PBEsol on HSE06 geometries run on C (Fd-3m), B on C's site next to interstitial C, charge 0, spin 1/2, about Cs symmetry, nucleus: B with 5 C at 1.54 to 1.89 Å, part of the defect, 1.54 Å from the atom with the most spin finished: isotropic ¹¹B hyperfine coupling a = -11.4 MHz, axial ¹¹B hyperfine coupling b (A∥ = a + 2b) = 1.85 MHz, quadrupole coupling eQVzz/h of ¹¹B = 1.71 MHz, net spin on the atom (in its Voronoi cell) = 0.013 electrons
HSE06 run on ordered Hf₀.₅Zr₀.₅O₂ (Pc, monoclinic), Ga_Hf-W_Hf complex, polar orthorhombic phase, Hf/Zr in alternating (001) planes, q = -1, S = 1, approx. C1 symmetry finished: net spin on all the Ga atoms = 0.01 electrons, net spin on all the Hf atoms = 0.02 electrons, net spin on all the O atoms = 0.40 electrons, net spin on all the W atoms = 1.51 electrons, net spin on all the Zr atoms = 0.06 electrons
optB88-vdW//rev-vdW-DF2 run on N₂ on Ir(111) with 7.8 preadsorbed CO per nm², periodic surface cell of 1.03 square nanometres (remark: the same calculation in rev-vdW-DF2 missed its lab check on clean surfaces) finished: adsorption energy (negative if bound) = -0.19 eV, change in adsorption energy from the clean surface (positive if weaker) = 0.41 eV
ωB97M-V/SMD//B3LYP-D4 run on edge-site SiF₂-Si bond of a Si10 cluster model of H-terminated Si(100), oxidized in water by a CH3CO3H + HF mixture, microsolvated by 3 additional waters, 1 M etchant with its components preassociated, oxidation via a stepwise route (remark: this method missed its lab check) finished: electronic energy of the reactant complex relative to the separated reactants = -42.1 kJ/mol, electronic energy of the first transition state relative to the separated reactants (Si-O forms and H transfer) = -22.2 kJ/mol, electronic energy of the intermediate relative to the separated reactants (adduct) = -28.3 kJ/mol, electronic energy of the second transition state relative to the separated reactants (Si-O forms, Si-Si breaks, O-O breaks and 2 H transfers) = -2.9 kJ/mol, electronic energy of the product complex relative to the separated reactants = -592.5 kJ/mol
RPBE on rescaled r2SCAN geometries run on an extra O atom in amorphous W39Si23N38, in one cell, at the most stable site, with nearby atoms Si 1.61, Si 1.62, N 2.50 Å away, without zero-point energy (remark: not checked against measurements; a site's energy may be too low, if the glass itself settled; a cell of the glass isn't fully settled; a most stable site has a host atom moved to another place, and a lower one may have been missed; a learned potential made the glass) finished: solution energy at the most stable site (per atom, from triplet O2 gas) = -3.23 eV
ωB97X-D3(BJ) run on product complex of the gas-phase ligand exchange Ir(EtCp)(CO)2 + Al(CH3)3 → Ir(CH3)(CO)2 + Al(EtCp)(CH3)2, spin singlet finished: Ir-C distance (bond that the reaction breaks) = 2.23 Å, Ir-C Mayer bond order (bond that the reaction breaks) = 0.63, Al-C distance (bond that the reaction breaks) = 3.25 Å, Al-C Mayer bond order (bond that the reaction breaks) = 0.06, Ir-C distance (bond that the reaction forms) = 2.11 Å, Ir-C Mayer bond order (bond that the reaction forms) = 0.88
r2SCAN ΔSCF on r2SCAN+rVV10 geometries run on hydroxylated (1̄11) surface of monoclinic HfO₂ with 2.3 terminal and 2.3 bridging OH groups per nm², surface Hf atom (bonded to 6 O, and to Cl of the adsorbate; 1.5 Å below the adsorbate-free surface's top heavy atom) beside intact adsorbed SiCl2, adsorbed at an areal density of 0.76/nm² (remark: its lab check passed, but had no case like this; at best metastable, as a reacted form is lower; less sure, as electrons probably drifted into a level that the hole pulls down; less sure for a transition metal in a compound) finished: core-level Hf 4f7/2 binding-energy shift (relative to the substrate's own line) = 0.23 eV, final-state (screening) part of the Hf 4f7/2 shift (relative to the substrate's own line) = 0.03 eV
HSE06 run on wurtzite aluminium nitride, Ca_Al-Ca_Al complex, charge +1, spin 3/2, about C1 symmetry, nucleus: Al with 4 N at 1.85 to 1.90 Å, 3.54 Å from the atom with the most spin (remark: the ground state is unsure; the sign means little, as η is near 1) finished: quadrupole coupling eQVzz/h of ²⁷Al = 6.42 MHz, field-gradient asymmetry η = 0.90
HSE06 run on 4H-carborundum, Be_Si-Sc_Si complex, 4H polytype, charge 0, spin 1/2, on the quasi-cubic site of Si and the quasi-cubic site of Si, about C1 symmetry, nucleus: Si with 3 C at 1.81 to 1.83 Å, 2.93 Å from the atom with the most spin (remark: the isotropic part lacks core polarization) finished: isotropic ²⁹Si hyperfine coupling a = -2.27 MHz, axial ²⁹Si hyperfine coupling b (A∥ = a + 2b) = -5.22 MHz
LAK on r2SCAN geometries run on amorphous In-Ga oxide (In:Ga = 1:5), In atom (bonded to 5 O; 3.52 Å from the defect) at interstitial H (charge -1; as H on metal; nearest metals Ga at 1.5 Å, Ga at 2.7 Å, Ga at 2.9 Å, In at 3.2 Å and Ga at 3.3 Å) (remark: such values missed their lab check, which had only other elements; a learned potential made the glass; usually not the lowest form at this charge; includes a lasting rearrangement of the glass) finished: quadrupole coupling C_Q of ¹¹⁵In = -237 MHz
LAK on r2SCAN geometries run on a-Ga-Zn-O (cation ratio Ga:Zn = 5:1), O atom (bonded to 2 Ga and 1 Zn; 1.60 Å from the defect) at interstitial H (charge +1; as a hydroxyl; nearest metals Ga at 2.4 Å, Ga at 2.5 Å, Ga at 2.5 Å, Zn at 3.0 Å and Ga at 3.1 Å) (remark: such values missed their lab check; a learned potential made the glass) finished: quadrupole coupling C_Q of ¹⁷O = 2.38 MHz
DD-PBE0 on HSE06 geometries run on A-type lanthanum sesquioxide, Zr_La-Oᵢ complex, charge 0, spin 1/2, about Cs symmetry, nucleus: La with 8 O at 2.38 to 2.98 Å, 2.98 Å from the atom with the most spin, mean of 2 alike (remark: this charge is never the stable one) finished: net spin on the atom (in its Voronoi cell) = -0.008 electrons
PBEsol ΔSCF on HSE06 geometries run on epi-Si₀.₅Ge₀.₅ on (001) Si with no strain relaxation, Ge atom (bonded to 3 Si at 2.38 to 2.42 Å and 1 Ge at 2.43 Å; 3.8 Å from the defect's centre; 0.7 Å into the Si0.5Ge0.5 from the interface) at a Ge vacancy (charge -1; spin moment 1 μB; 3.5 Å into the Si0.5Ge0.5 from the interface) in a stack (remark: atoms' shifts narrowly missed their lab check; one small model of the interface; the mean of any spin-split line) finished: core-level Ge 2p binding-energy shift (relative to the mean line inside the Si0.5Ge0.5 without the defect) = -0.32 eV
r2SCAN with HSE06 band edges run on Al₇BN₈ (Cm, monoclinic), point defect Ir_Al, ordered alloy, 4b site with 4 N nearest neighbors at an average distance of 1.90 Å, under the growth conditions most favorable for the defect, Δμ_Ir = 0 eV and Δμ_Al = -2.23 eV relative to the elemental phases (remark: the host itself is unstable; the chemical potentials are unsure; not checked against measurements) finished: formation energy with Fermi level in mid gap = 4.80 eV
HSE06 (partly with r2SCAN force constants) + T-matrix and Boltzmann transport run on zinc-blende InAs (F-43m), Bi on As's site, neutral, 1e20 defects/cm³ (remark: the same calculation in r2SCAN missed its lab check) finished: lattice thermal conductivity at 300 K (with only the defect's mass change) = 16.9 W/(m K), lattice thermal conductivity at 300 K (with only the defect's force-constant change) = 22.4 W/(m K)
ωB97M-V//r2SCAN+rVV10 run on hydroxylated α-Al2O3(0001), with 15.3 bridging OH per nm², reaction O-H* + (O)2Al(OiPr)* → (O)3Al* + iPrOH (later ligand exchange; following O-H* + AlMe2(OiPr) → O-AlMe(OiPr)* + CH4 and then O-H* + O-AlMe(OiPr)* → (O)2Al(OiPr)* + CH4; the grafted Al is bonded to two O and one OH of the surface), 1.37 nm² cell (remark: r2SCAN+rVV10 missed its lab check on barriers) finished: activation barrier = 0.83 eV, reverse barrier (from the adsorbed products) = 0.43 eV, overall barrier (largest rise from any state to a later one, desorption included) = 1.89 eV